Computed values

With r2SCAN+rVV10, we obtain for K₂MnP₂S₆ in P2₁/c a Neel temperature of 9.1 K, a mean field temperature of 29 K, a Curie Weiss temperature of -31 K, a magnon bandwidth of 3.0 meV, a fastest magnon speed of 2.7 km/s and a slowest magnon speed of 0.33 km/s.

Calculations on Hf₂Hg in I4/mmm with r2SCAN meta-GGA yield an electrons per atom (filled shells, Hf 5d) of 3.2, a band centre from the Fermi level (filled shells, Hf 5d) of -1.86 eV, an electrons per atom (filled shells, Hg 5d) of 9.8 and a band centre from the Fermi level (filled shells, Hg 5d) of -8.04 eV.